Simulation summary

Rb₂Pt₃S₄ [Fmmm], rubidium vacancy, growth conditions most conducive to defect formation | r2SCAN+rVV10 with HSE06 band edges (remark: further charges may be stable) | midgap formation energy 0.57 eV
Lu₅GaS₉ [P-1], electron trapped by its own lattice distortion | r2SCAN (remark: no self-trapped carrier was found) | self-trapping energy E_ST 0.00 eV
Ba₂SrWO₆ [R-3], oxygen vacancy | r2SCAN with HSE06 band edges (remark: further charges may be stable) | emission linewidth at 300 K for hole capture by the +1 charge state 0.65 eV
α-quartz SiO₂, substitutional carbon on the oxygen site neighboring fluorine in an interstitial position | HSE06 (remark: C_O–F_i(-3) can rearrange into a lower defect; C_O–F_i(-3) may not be converged; C_O–F_i can rearrange into a lower defect) | metastable (−3/−2) triple acceptor level above the valence band 5.61 eV | metastable (−3/−2) triple acceptor level below the conduction band 2.17 eV
alpha-Bi₂Mo₃O₁₂, native molybdenum interstitial, growth conditions most conducive to defect formation | r2SCAN with HSE06 band edges (remark: further charges may be stable) | defect formation energy at the valence band maximum (q = 0) 5.55 eV
BiS2 [C2/m], (110) surface, ending in Bi over S | r2SCAN+rVV10 | surface formation energy 0.46 J/m²
RbHSO₄ [Pc], native rubidium interstitial | r2SCAN with HSE06 band edges (remark: further charges may be stable) | (0/+1) donor level above the valence band 4.38 eV | (0/+1) donor level below the conduction band 2.98 eV
La3Te4 [I-43d], (110) surface, ending in half a plane of Te over La | r2SCAN+rVV10 | work function 3.63 eV